HSE06 hybrid DFT predicts that potassium niobium oxide (KNb$_{5}$O$_{13}$) (Pbcm) has a calculated direct band gap of 4.03 eV and a calculated band gap including spin-orbit coupling of 3.98 eV.
r2SCAN meta-GGA gives Y$_{6}$AsP$_{3}$Se$_{2}$ (C2/m) an Y 4d projected DOS at the Fermi level (states/eV per Y atom) of 0.46, an As 4s projected DOS at the Fermi level (states/eV per As atom) of 0.002, an As 4p projected DOS at the Fermi level (states/eV per As atom) of 0.082, a P 3p projected DOS at the Fermi level (states/eV per P atom) of 0.065 and a Se 4p projected DOS at the Fermi level (states/eV per Se atom) of 0.069.
r2SCAN meta-GGA predicts that LaPt4Bi (F-43m) has a Bi 6s electron count per atom (filled states) of 1.8, a centre of gravity of the occupied Bi 6s states with respect to the Fermi energy of -11.29 eV, a Bi 6p electron count per atom (filled states) of 2.9 and a centre of gravity of the occupied Bi 6p states with respect to the Fermi energy of -3.85 eV.
r2SCAN meta-GGA predicts that Zr$_{3}$Cr$_{2}$Mn$_{7}$ intermetallic (R-3m) has an elastic constant C$_{11}$ of 205 GPa, an elastic constant C$_{12}$ of 31.2 GPa, an elastic constant C$_{13}$ of 26.1 GPa, an elastic constant C$_{33}$ of 168 GPa, an elastic constant C$_{44}$ of 59.5 GPa and an elastic constant C$_{14}$ of 1.1 GPa.